Computed values

HISS predicts that the (001) facet of AuTa8 in I4/mmm (film 3.4 angstroms in thickness) has a calculated band gap E_g of 0.00 eV. r²SCAN predicts that NiPdPtSi2 in Pmc2_1 has an incompressibility of 187 GPa. PBEsol predicts that La3RuSn in P2_1/m has a minimum interatomic distance of 2.682 Å. PBEsol gives RuSi2Ti2 in P4/mbm (remark: without LO-TO splitting) a top zone-centre optical mode of 475 1/cm. r2SCAN+SOC gives a neutral missing In atom (v_In) (site 3 of 3) in As8Ga5In3 in P1 (pure-element reservoirs, 32-atom supercell) (remark: doubtful: it includes the strain energy of another functional's geometry) an E_form of 3.57 eV. HSE06 predicts that a slab cut parallel to the (110) plane of InNiY2 (thickness t ≈ 7 Å (ordered-cell indices), Ga substitution at the outermost In sites) has an electronic density of states near the Fermi level (within about 0.2 eV) of 0.608 states/eV per atom. PBEsol predicts that SrCaPb4Sn2Te8 in I4/mmm has a direction-averaged hole mass m_h (harmonic mean) of 0.129 m_0 and an E_mix (ref. SrPb2SnTe4 and CaPb2SnTe4, both P4/mmm) of 0.683 meV atom⁻¹. PBEsol predicts that CuCdGaS3 in Cm has a lowest optical phonon frequency at Γ (imaginary shown as negative) of 57.23 1/cm. PBEsol+DMFT gives Ga2MnRu3 in P2/m a calculated band gap E_g of 0.00 eV. SOGGA predicts that the (100) facet of H4PdRb2 in I4/mmm (film 9.0 angstroms in thickness) (remark: doubtful: it includes the strain energy of another functional's geometry) has an E_surf of 0.22 J m-2. vdW-DF3-opt1 gives the (001) facet of cubic dizirconium carbide in Fd-3m (film 9.3 angstroms in thickness) a WF of 3.70 eV. r²SCAN predicts that an Al substitutional on Sn (Al_Sn) (site 2 of 4) in GeSi7Sn4 in P1 (substituted fraction x = 1/12) has a substitution energy of -0.23 eV.